Q: What does r2SCAN give for a neutral missing nitrogen atom (VN) (site 1 of 5) in Al$_6$N$_5$P [P3m1] (36-atom cell, from the pure elements) (remark: doubtful: it includes the strain energy of another functional's geometry)?
A: The defect formation enthalpy ΔH$_f$ is 6.08 eV.

Q: What does PET-OMat-S (machine-learned potential) give for a neutral missing silicon atom (VSi) (next to 4 Si) in ordered Sn$_{0.25}$Si$_{0.75}$ [R-3m] (32-atom cell, Sn-rich)?
A: The defect formation enthalpy ΔH$_f$ is 3.23 eV.

Task: estimate the PBE result for neutral antisite molybdenum on the tellurium sublattice (MoTe) (next to 3 Re) in MoRe$_3$S$_4$Te$_4$ [R3m] (24-atom cell, from the pure elements).
Answer: defect formation enthalpy ΔH$_f$ 3.04 eV

Q: What does r2SCAN give for a neutral S-on-Sb antisite in Tl3SbS3 [R3m] (28-atom cell, from the pure elements) (remark: doubtful: it includes the strain energy of another functional's geometry)?
A: The defect formation enthalpy ΔH$_f$ is 2.14 eV.

Q: What does r2SCAN give for a neutral missing vanadium atom (Va$_{V}$) in Cr$_2$O$_4$V [Fd-3m] (28-atom cell, from the pure elements) (remark: doubtful: it includes the strain energy of another functional's geometry)?
A: The defect formation enthalpy ΔH$_f$ is 0.33 eV.

Task: estimate the revPBE+D3(BJ) result for a neutral missing arsenic atom (VAs) (site 3 of 6) in Al$_3$As$_6$Ga$_2$In [Pm] (24-atom cell, from the pure elements) (remark: doubtful: it includes the strain energy of another functional's geometry).
Answer: defect formation enthalpy ΔH$_f$ 2.89 eV

Task: estimate the PBE result for a neutral native antimony interstitial (Sb$_{i}$) in ordered GaP$_{0.5}$Sb$_{0.5}$ [R3m] (28-atom cell, from the pure elements).
Answer: defect formation enthalpy ΔH$_f$ 2.79 eV

Q: What does SevenNet-0+D3(BJ) (machine-learned potential) give for neutral antisite selenium on the sulfur sublattice (SeS) in HfSSe [P3m1] (27-atom cell, from the pure elements)?
A: The defect formation enthalpy ΔH$_f$ is 0.52 eV.

Q: What does PBE give for a neutral N vacancy (next to 1 Al) in GaAlNAs [P3m1] (36-atom cell, from the pure elements)?
A: The defect formation enthalpy ΔH$_f$ is 1.78 eV.

Q: What does PBE give for a neutral missing oxygen atom (VO) (next to 2 Ir and 1 W) in IrO$_5$W [Amm2] (28-atom cell, from the pure elements)?
A: The defect formation enthalpy ΔH$_f$ is 2.18 eV.

Task: estimate the r2SCAN result for a neutral missing aluminum atom (VAl) in AlAs$_3$Ga$_2$ [P2$_1$] (24-atom cell, from the pure elements).
Answer: defect formation enthalpy ΔH$_f$ 4.11 eV

Q: What does PBE+D3(BJ) give for a neutral missing selenium atom (VSe) (site 1 of 4) in MoSSe [P3m1] (36-atom cell, from the pure elements)?
A: The defect formation enthalpy ΔH$_f$ is 2.83 eV.

Task: estimate the MACE-MPA-0 (machine-learned potential) result for a neutral missing boron atom (VB) in Al$_2$B$_6$Ru [R-3m] (36-atom cell, from the pure elements).
Answer: defect formation enthalpy ΔH$_f$ -0.50 eV

Task: estimate the r2SCAN result for a neutral Si vacancy (next to 3 Ge, 5 Mo and 2 Si) in Mo3GeSi5 [Fmm2] (27-atom cell, from the pure elements).
Answer: defect formation enthalpy ΔH$_f$ 2.68 eV

Q: What does r2SCAN give for neutral antisite antimony on the arsenic sublattice (SbAs) (site 2 of 4) in ordered GaAs$_{0.8}$Sb$_{0.2}$ [Cm] (30-atom cell, from the pure elements) (remark: doubtful: it includes the strain energy of another functional's geometry)?
A: The defect formation enthalpy ΔH$_f$ is 0.56 eV.

Q: What does LDA give for a neutral native sulfur interstitial (S$_{i}$) in pyrite CuS$_2$ (24-atom cell, S-rich) (remark: doubtful: it includes the strain energy of another functional's geometry)?
A: The defect formation enthalpy ΔH$_f$ is 1.43 eV.

Task: estimate the PBE result for a neutral missing molybdenum atom (Va$_{Mo}$) in MoN$_2$V [P6$_3$/mmc] (32-atom cell, from the pure elements) (remark: doubtful: it includes the strain energy of another functional's geometry).
Answer: defect formation enthalpy ΔH$_f$ 1.71 eV

Q: What does PBEsol give for a neutral missing silicon atom (VSi) (site 1 of 2) in ordered Hf$_{0.5}$Zr$_{0.5}$SiO$_4$ [I-4m2] (36-atom cell, from the pure elements) (remark: doubtful: it includes the strain energy of another functional's geometry)?
A: The defect formation enthalpy ΔH$_f$ is 15.21 eV.

Task: estimate the PBEsol+D3(BJ) result for a neutral missing carbon atom (VC) (4-fold site) in Al$_6$C$_3$N$_2$ [R-3m] (33-atom cell, from the pure elements) (remark: doubtful: it includes the strain energy of another functional's geometry).
Answer: defect formation enthalpy ΔH$_f$ 2.11 eV

Q: What does PBEsol give for a neutral Zr-on-Hf antisite in Hf2ZrCN2 [P-3m1] (24-atom cell, from the pure elements)?
A: The defect formation enthalpy ΔH$_f$ is 0.15 eV.

Task: estimate the PBE result for neutral antisite germanium on the titanium sublattice (GeTi) in GeSiTi [C2/c] (36-atom cell, from the pure elements).
Answer: defect formation enthalpy ΔH$_f$ 4.11 eV

Task: estimate the PET-MAD-S 1.6 (machine-learned potential) result for a neutral Te vacancy (next to 2 Bi and 1 Sb) in a sheet of BiSbTe3 (20-atom cell, from the pure elements).
Answer: defect formation enthalpy ΔH$_f$ 1.44 eV

Task: estimate the PBE result for a neutral missing mercury atom (VHg) (site 1 of 3) in ordered Mg$_{0.2}$Hg$_{0.6}$Zn$_{0.2}$Te [Imm2] (30-atom cell, from the pure elements) (remark: doubtful: it includes the strain energy of another functional's geometry).
Answer: defect formation enthalpy ΔH$_f$ 1.61 eV

Q: What does optB88-vdW give for a neutral missing tellurium atom (VTe) (next to 3 Ta) in MoTaTe$_4$ [P-6m2] (24-atom cell, from the pure elements) (remark: doubtful: it includes the strain energy of another functional's geometry)?
A: The defect formation enthalpy ΔH$_f$ is 2.28 eV.

Q: What does optB86b-vdW give for neutral nitrogen at an interstitial site (N$_{i}$) in Pt [Fm-3m] (27-atom cell, from the pure elements) (remark: doubtful: it includes the strain energy of another functional's geometry)?
A: The defect formation enthalpy ΔH$_f$ is 2.42 eV.

Task: estimate the LDA result for a neutral missing phosphorus atom (VP) (site 1 of 2) in Al$_3$As$_2$P [P3m1] (36-atom cell, from the pure elements).
Answer: defect formation enthalpy ΔH$_f$ 4.19 eV

Task: estimate the SevenNet-0 (machine-learned potential) result for neutral antisite tin on the zinc sublattice (SnZn) in Li$_2$Pd$_4$SnZn [R-3m] (32-atom cell, from the pure elements).
Answer: defect formation enthalpy ΔH$_f$ -0.35 eV

Task: estimate the PBEsol result for a neutral N vacancy (next to 2 Mo and 4 Nb) in NbMoN2 [Pmm2] (32-atom cell, from the pure elements) (remark: doubtful: it includes the strain energy of another functional's geometry).
Answer: defect formation enthalpy ΔH$_f$ 3.03 eV

Task: estimate the r2SCAN+rVV10 result for a neutral H interstitial in BaMn2Sb2 [I4/mmm] (25-atom cell, from the pure elements) (remark: doubtful: it includes the strain energy of another functional's geometry).
Answer: defect formation enthalpy ΔH$_f$ 0.64 eV

Q: What does PBEsol give for a neutral native germanium interstitial (Ge$_{i}$) in ordered Sn$_{0.0625}$Ge$_{0.0625}$Si$_{0.875}$ [P-42m] (32-atom cell, from the pure elements)?
A: The defect formation enthalpy ΔH$_f$ is 2.95 eV.

Q: What does SevenNet-l3i5 (machine-learned potential) give for a neutral missing hafnium atom (VHf) (next to 4 C and 2 N) in C$_3$Hf$_4$N [Pm-3m] (32-atom cell, from the pure elements)?
A: The defect formation enthalpy ΔH$_f$ is 6.98 eV.

Q: What does PET-OMAD-S (machine-learned potential) give for a neutral missing silicon atom (VSi) (next to 4 Ge) in ordered Si$_{0.5}$Sn$_{0.25}$Ge$_{0.25}$ [Pmm2] (24-atom cell, from the pure elements)?
A: The defect formation enthalpy ΔH$_f$ is 2.43 eV.